Calculated properties

Crystal  Space group  System  Functional  Remark  Result
Co35Ti65 (amorphous)  -  quenched from the melt, spins initialised parallel, no thermal vibrations, 1/ρ = 1/ρ↑ + 1/ρ↓  LDA + Kubo-Greenwood on PBEsol geometries  the same calculation in PBEsol missed its lab check on glasses; spin mixing could raise it; a learned potential made the glass  residual resistivity 155 μΩ cm
Ru  P63/mmc  randomly placed W atoms on Ru sites, 12.0 per 100 lattice sites, atoms at rest, averaged over directions  LDA + Kubo-Greenwood on PBEsol geometries  -  residual resistivity 18.3 μΩ cm; residual resistivity per defect concentration 1.5 μΩ cm per % of sites
NiSi  Pnma, no. 62  In randomly substituted for Si, 3.1 defects per 100 lattice sites, i.e. 6% of the Si sublattice, static lattice, directionally averaged  LDA + Kubo-Greenwood on PBEsol geometries  the extrapolation to zero broadening is over 20% unsure  residual resistivity 11.3 μΩ cm; residual resistivity per defect concentration 3.6 μΩ cm per % of sites
amorphous Co50Mo50  -  melt-quenched, begun with parallel moments, atoms at rest, two spin channels in parallel  PBEsol + Kubo-Greenwood  this method missed its lab check on glasses; spin mixing could raise it; a learned potential made the glass  residual resistivity 108 μΩ cm
RuAl  Pm-3m, no. 221  random vacancies on the Al sublattice, 6.1 per 100 lattice sites, i.e. 12% of the Al sublattice, ferromagnetic initialization, static lattice, directionally averaged, two-current model  LDA + Kubo-Greenwood on PBEsol geometries  spin mixing could raise it; relaxed without spin  residual resistivity 38.6 μΩ cm; residual resistivity per defect concentration 6.3 μΩ cm per % of sites
Ta  Im-3m  randomly placed Zn atoms on Ta sites, 6.0 per 100 lattice sites, atoms at rest, averaged over directions  LDA + Kubo-Greenwood on PBEsol geometries  -  residual resistivity 28.9 μΩ cm; residual resistivity per defect concentration 4.8 μΩ cm per % of sites
W  Im-3m  randomly placed Ag atoms on W sites, 6.0 per 100 lattice sites, atoms at rest, averaged over directions  r2SCAN + Kubo-Greenwood on PBEsol geometries  spin-orbit coupling, which is left out, would probably raise it  residual resistivity 44.5 μΩ cm; residual resistivity per defect concentration 7.4 μΩ cm per % of sites
Hf2Si  I4/mcm, no. 140  atomic site-swapping disorder, long-range order parameter S = 0.74, with 1 fully ordered and 0 fully disordered, static lattice, directionally averaged  r2SCAN + Kubo-Greenwood on PBEsol geometries  not checked against measurements  residual resistivity 188 μΩ cm
Al3Sc  Pm-3m, no. 221  W randomly substituted for Al, 12.0 defects per 100 lattice sites, i.e. 16% of the Al sublattice, static lattice, directionally averaged  LDA + Kubo-Greenwood on PBEsol geometries  -  residual resistivity 162 μΩ cm; residual resistivity per defect concentration 13 μΩ cm per % of sites
Al  Fm-3m, no. 225  Br randomly substituted for Al, concentration of 5.8 per 100 host sites, no thermal vibrations, isotropic average  r2SCAN + Kubo-Greenwood on PBEsol geometries  the lattice partly rebuilt itself on relaxing; a cell changed shape, which a film might not allow  residual resistivity 26.6 μΩ cm; residual resistivity per defect concentration 4.6 μΩ cm per % of sites
CuAl2  I4/mcm, no. 140  Si randomly substituted for Al, 11.9 defects per 100 lattice sites, i.e. 18% of the Al sublattice, static lattice, directionally averaged  PBEsol + Kubo-Greenwood  -  residual resistivity 12.4 μΩ cm; residual resistivity per defect concentration 1.0 μΩ cm per % of sites
amorphous W45Si30N25  -  melt-quenched, atoms at rest  LDA + Kubo-Greenwood on PBEsol geometries  the same calculation in r2SCAN missed its lab check on glasses; its elements have begun to separate, so it may depend on the cell's size; quenched so fast that a real film may be bonded otherwise; a learned potential made the glass  residual resistivity 249 μΩ cm
CoSi2  Fm-3m, no. 225  Co randomly substituted for Si, 2.9 per 100 lattice sites, i.e. 4% of the Si sublattice, ferromagnetic initialization, static lattice, directionally averaged, two-current model  r2SCAN + Kubo-Greenwood on PBEsol geometries  spin mixing could raise it; this functional tends to overestimate metals' moments  residual resistivity 57.9 μΩ cm; residual resistivity per defect concentration 20 μΩ cm per % of sites
Co35Al65 (amorphous)  -  quenched from the melt, spins initialised parallel, no thermal vibrations, 1/ρ = 1/ρ↑ + 1/ρ↓  PBEsol + Kubo-Greenwood  this method missed its lab check on glasses; spin mixing could raise it; a learned potential made the glass  residual resistivity 200 μΩ cm
NiAl  Pm-3m, no. 221  Nb randomly substituted for Al, 6.1 per 100 lattice sites, i.e. 12% of the Al sublattice, ferromagnetic initialization, static lattice, directionally averaged, two-current model  PBEsol + Kubo-Greenwood  spin mixing could raise it  residual resistivity 74.4 μΩ cm; residual resistivity per defect concentration 12 μΩ cm per % of sites
CoSi  P213, no. 198  N atoms randomly occupying interstitial sites, concentration of 12.0 per 100 lattice sites, magnetic moments initialized parallel, no lattice vibrations, isotropic average, spin-up and spin-down channels conducting in parallel  r2SCAN + Kubo-Greenwood on PBEsol geometries  not checked against measurements; spin mixing could raise it; unreliable and perhaps mostly an artifact, as the method gives even the perfect crystal a sizable resistivity; the host has few or slow carriers, so it may be off severalfold; some moments ended antiparallel, which may not be the lowest order; not fully relaxed; this functional tends to overestimate metals' moments  residual resistivity 448 μΩ cm; residual resistivity per defect concentration 37 μΩ cm per % of sites
HfN  Fm-3m, no. 225  Ru randomly substituted for Hf, 2.9 defects per 100 lattice sites, i.e. 6% of the Hf sublattice, static lattice, directionally averaged  LDA + Kubo-Greenwood on PBEsol geometries  over 15% unsure, as the sampled cells differ; many defects may have changed form on relaxing  residual resistivity 38.6 μΩ cm; residual resistivity per defect concentration 13 μΩ cm per % of sites
Cu  Fm-3m, no. 225  S randomly substituted for Cu, concentration of 12.0 per 100 host sites, no thermal vibrations, isotropic average  r2SCAN + Kubo-Greenwood on PBEsol geometries  -  residual resistivity 123 μΩ cm; residual resistivity per defect concentration 10 μΩ cm per % of sites
Mo  Im-3m, no. 229  Pd randomly substituted for Mo, concentration of 3.0 per 100 host sites, no thermal vibrations, isotropic average  r2SCAN + Kubo-Greenwood on PBEsol geometries  -  residual resistivity 20.6 μΩ cm; residual resistivity per defect concentration 6.9 μΩ cm per % of sites
Ru65Mo35 (amorphous)  -  quenched from the liquid, stationary atoms  LDA + Kubo-Greenwood on PBEsol geometries  the same calculation in r2SCAN missed its lab check on glasses; a learned potential made the glass  residual resistivity 96.7 μΩ cm
Ru2Al3  I4/mmm, no. 139  atomic site-swapping disorder, chemical long-range order 0.50 (1 ordered, 0 random), started with aligned moments, no lattice vibrations, averaged over all directions, both spin channels combined as parallel resistors  LDA + Kubo-Greenwood on PBEsol geometries  not checked against measurements; spin mixing could raise it; a cell changed shape, which a film might not allow; relaxed without spin  residual resistivity 236 μΩ cm
Rh  Fm-3m, no. 225  S randomly substituted for Rh, concentration of 2.9 per 100 host sites, no thermal vibrations, isotropic average  LDA + Kubo-Greenwood on PBEsol geometries  not fully relaxed  residual resistivity 12.3 μΩ cm; residual resistivity per defect concentration 4.3 μΩ cm per % of sites
Ir  Fm-3m, no. 225  Ru randomly substituted for Ir, concentration of 25.0 per 100 host sites, no thermal vibrations, isotropic average  r2SCAN + Kubo-Greenwood on PBEsol geometries  spin-orbit coupling, which is left out, would probably raise it  residual resistivity 2.8 μΩ cm; residual resistivity per defect concentration 0.11 μΩ cm per % of sites
Ru60Ta15N25 (amorphous)  -  quenched from the liquid, stationary atoms  LDA + Kubo-Greenwood on PBEsol geometries  the same calculation in r2SCAN missed its lab check on glasses; its elements have begun to separate, so it may depend on the cell's size; a learned potential made the glass  residual resistivity 147 μΩ cm
ZrSi2  Cmcm, no. 63  Si randomly substituted for Zr, 11.8 defects per 100 lattice sites, i.e. 35% of the Zr sublattice, static lattice, directionally averaged  r2SCAN + Kubo-Greenwood on PBEsol geometries  the lattice partly rebuilt itself on relaxing; not fully relaxed  residual resistivity 156 μΩ cm; residual resistivity per defect concentration 13 μΩ cm per % of sites
Ru65Zr35 (amorphous)  -  quenched from the liquid, stationary atoms  LDA + Kubo-Greenwood on PBEsol geometries  the same calculation in r2SCAN missed its lab check on glasses; a learned potential made the glass  residual resistivity 126 μΩ cm
Ru54Al36O10 (amorphous)  -  quenched from the liquid, stationary atoms  PBEsol + Kubo-Greenwood  the same calculation in r2SCAN missed its lab check on glasses; its elements have begun to separate, so it may depend on the cell's size; a learned potential made the glass  residual resistivity 198 μΩ cm
LuSi  Cmcm, no. 63  atomic site-swapping disorder, long-range order parameter S = 0.75, with 1 fully ordered and 0 fully disordered, static lattice, directionally averaged  r2SCAN + Kubo-Greenwood on PBEsol geometries  not checked against measurements; the lattice partly rebuilt itself on relaxing; a cell changed shape, which a film might not allow; not fully relaxed  residual resistivity 202 μΩ cm